DFT results

AgAu₇In₂Bi₂ (space group C2/m) by r2SCAN -> mean Bader basin volume (Ag) 15.5 Å³, mean Bader basin volume (Au) 21.9 Å³, mean Bader basin volume (In) 21.3 Å³, mean Bader basin volume (Bi) 27.2 Å³
Y₃Zr₃RuBi₂ (space group P-62m) by r2SCAN+rVV10 -> mean Bader basin volume (Y) 17.8 Å³, mean Bader basin volume (Zr) 21.1 Å³, mean Bader basin volume (Ru) 33.4 Å³, mean Bader basin volume (Bi) 39.2 Å³
Na₂SnS₃·7H₂O (space group P-1) by r2SCAN+rVV10 -> mean Bader basin volume (Na) 8.4 Å³, mean Bader basin volume (Sn) 18.9 Å³, mean Bader basin volume (O) 20.1 Å³, mean Bader basin volume (H) 2.4 Å³, mean Bader basin volume (S) 34.4 Å³
MgPt₂Al (space group Fm-3m) by r2SCAN -> mean Bader basin volume (Mg) 4.8 Å³, mean Bader basin volume (Pt) 24.5 Å³, mean Bader basin volume (Al) 5.6 Å³
TlMoF₆ (space group C2/m) by r2SCAN+U -> mean Bader basin volume (Tl) 28.7 Å³, mean Bader basin volume (Mo) 8.9 Å³, mean Bader basin volume (F) 15.9 Å³
Ra₂SrUO₆ (space group P2₁/c) by r2SCAN -> mean Bader basin volume (Ra) 28.0 Å³, mean Bader basin volume (Sr) 16.1 Å³, mean Bader basin volume (U) 13.9 Å³, mean Bader basin volume (O) 15.7 Å³
MgMn₄Si₈O₂₂ (space group P1) by r2SCAN+U -> mean Bader basin volume (Mg) 5.2 Å³, mean Bader basin volume (Mn) 9.6 Å³, mean Bader basin volume (Si) 2.8 Å³, mean Bader basin volume (O) 15.6 Å³
SrZn₃Sb₃ (space group P6₃/m) by r2SCAN+rVV10 -> mean Bader basin volume (Sr) 20.2 Å³, mean Bader basin volume (Zn) 18.7 Å³, mean Bader basin volume (Sb) 38.5 Å³
Ca₂YVO₆ (space group P2₁/c) by r2SCAN -> mean Bader basin volume (Ca) 11.7 Å³, mean Bader basin volume (Y) 11.9 Å³, mean Bader basin volume (V) 6.2 Å³, mean Bader basin volume (O) 13.5 Å³
BaCeAgSeS₂ (space group Cmcm) by r2SCAN+rVV10 -> mean Bader basin volume (Ag) 19.9 Å³, mean Bader basin volume (Ba) 27.2 Å³, mean Bader basin volume (Ce) 20.3 Å³, mean Bader basin volume (Se) 30.5 Å³, mean Bader basin volume (S) 31.4 Å³
Ta₂CrB₆ (space group P6/mmm) by r2SCAN -> mean Bader basin volume (Ta) 11.2 Å³, mean Bader basin volume (Cr) 8.6 Å³, mean Bader basin volume (B) 8.0 Å³
Ba₃PdGa₃ (space group Cmcm) by r2SCAN -> mean Bader basin volume (Ba) 30.9 Å³, mean Bader basin volume (Pd) 29.7 Å³, mean Bader basin volume (Ga) 28.6 Å³
NiInGa2 (space group Cmcm) by r2SCAN -> mean Bader basin volume (Ni) 14.3 Å³, mean Bader basin volume (In) 18.6 Å³, mean Bader basin volume (Ga) 16.1 Å³
Li₅Au₆Sn (space group Immm) by r2SCAN -> mean Bader basin volume (Li) 3.2 Å³, mean Bader basin volume (Au) 25.8 Å³, mean Bader basin volume (Sn) 18.9 Å³
TiMnAl₂ (space group Cmcm) by r2SCAN -> mean Bader basin volume (Ti) 12.2 Å³, mean Bader basin volume (Mn) 22.5 Å³, mean Bader basin volume (Al) 14.0 Å³
Hf₂TiAl (space group Pmma) by r2SCAN -> mean Bader basin volume (Hf) 19.6 Å³, mean Bader basin volume (Ti) 18.5 Å³, mean Bader basin volume (Al) 19.8 Å³
TiAgZn₆ (space group Amm2) by r2SCAN -> mean Bader basin volume (Ti) 11.6 Å³, mean Bader basin volume (Ag) 18.0 Å³, mean Bader basin volume (Zn) 14.9 Å³
C₁₈H₁₀FeN₆Pd (space group Pnnm) by r2SCAN+rVV10 -> mean Bader basin volume (Fe) 7.6 Å³, mean Bader basin volume (Pd) 19.2 Å³, mean Bader basin volume (C) 12.1 Å³, mean Bader basin volume (N) 15.6 Å³, mean Bader basin volume (H) 6.6 Å³
CsAl(SeO₄)₂ (space group P-3) by r2SCAN -> mean Bader basin volume (Cs) 36.7 Å³, mean Bader basin volume (Al) 3.2 Å³, mean Bader basin volume (Se) 8.1 Å³, mean Bader basin volume (O) 15.9 Å³
Y2MgPt4Ga3 (space group P-4m2) by r2SCAN -> mean Bader basin volume (Y) 15.5 Å³, mean Bader basin volume (Mg) 5.7 Å³, mean Bader basin volume (Pt) 25.9 Å³, mean Bader basin volume (Ga) 15.0 Å³
ordered Ba₀.₅Ca₀.₅Ga (space group Cmcm) by r2SCAN -> mean Bader basin volume (Ba) 39.3 Å³, mean Bader basin volume (Ca) 38.9 Å³, mean Bader basin volume (Ga) 30.3 Å³
Pt₂Ag₂B (space group P4/mbm) by r2SCAN -> mean Bader basin volume (Pt) 17.8 Å³, mean Bader basin volume (Ag) 16.8 Å³, mean Bader basin volume (B) 7.5 Å³
Fe₃Pt₄Zn (space group Pmmm) by r2SCAN -> mean Bader basin volume (Fe) 9.9 Å³, mean Bader basin volume (Pt) 18.1 Å³, mean Bader basin volume (Zn) 10.2 Å³
Pt5TlAs (space group P4/mmm) by r2SCAN -> mean Bader basin volume (Pt) 17.9 Å³, mean Bader basin volume (Tl) 15.6 Å³, mean Bader basin volume (As) 12.4 Å³
NaY(IO₃)₄ (space group Cc) by r2SCAN+rVV10 -> mean Bader basin volume (Na) 8.5 Å³, mean Bader basin volume (Y) 12.2 Å³, mean Bader basin volume (I) 16.1 Å³, mean Bader basin volume (O) 15.1 Å³
RuRh₃Pt₄ (space group C2/m) by r2SCAN -> mean Bader basin volume (Ru) 13.4 Å³, mean Bader basin volume (Rh) 13.8 Å³, mean Bader basin volume (Pt) 15.3 Å³
OsOF₄ (space group P2₁/c) by r2SCAN+rVV10 -> mean Bader basin volume (Os) 10.3 Å³, mean Bader basin volume (O) 14.1 Å³, mean Bader basin volume (F) 13.7 Å³
Tl₃MnPa₂S₆ (space group C2/m) by r2SCAN+rVV10 -> mean Bader basin volume (Tl) 29.0 Å³, mean Bader basin volume (Mn) 12.0 Å³, mean Bader basin volume (Pa) 20.3 Å³, mean Bader basin volume (S) 26.6 Å³
CsBaP₃ (space group C2/m) by r2SCAN+rVV10 -> mean Bader basin volume (Cs) 39.8 Å³, mean Bader basin volume (Ba) 28.3 Å³, mean Bader basin volume (P) 30.1 Å³
V₁₃Mo₂ (space group P-1) by r2SCAN -> mean Bader basin volume (V) 12.9 Å³, mean Bader basin volume (Mo) 19.2 Å³
MoIr₂Si₃ (space group Pmc2₁) by r2SCAN -> mean Bader basin volume (Mo) 14.7 Å³, mean Bader basin volume (Ir) 19.7 Å³, mean Bader basin volume (Si) 10.9 Å³
ZrCr₃Ge₂ (space group P6₃/mmc) by r2SCAN -> mean Bader basin volume (Zr) 15.4 Å³, mean Bader basin volume (Cr) 12.5 Å³, mean Bader basin volume (Ge) 20.5 Å³